Mg3Zn4Se7 in R3m was studied in PET-OMat-S (machine-learned potential), where its frequency of the lowest Γ-point optical mode (negative values denote imaginary frequencies) equals 26.40 cm^-1, its direction-averaged lattice contribution to the thermal conductivity at room temperature equals 10.26 W/(m K), its lattice contribution to the thermal conductivity normal to the c axis at room temperature equals 10.62 W/(m K), its lattice thermal conductivity κ_L along c at room temperature equals 9.535 W/(m K) and its κ_l,avg (300 K, no isotope scattering) equals 10.75 W/(m K).